Simulation summary

At the HSE06+D3 level, GaBr2 (space group C2/m) shows a lowest ω_opt(Γ) (< 0 if imaginary) of 27.09 cm^-1.

According to DFT (LDA), CuHg2GaTe2SeS (space group P1) has a ΔH_mix relative to CuHg2GaTe3S (Cm) and CuHg2GaSe3S (Cm) of 1.151 meV/atom.

At the optB88-vdW level, ordered Si2.5GeSn0.5C (space group R3m) shows a heat of formation of 0.49 eV atom⁻¹.

According to r2SCAN+rVV10, LaAg2Al3 (space group P6/mmm) (in the LaPd2Al3 lattice) has a DOS within ~0.2 eV of EF of 0.241 states/eV per atom.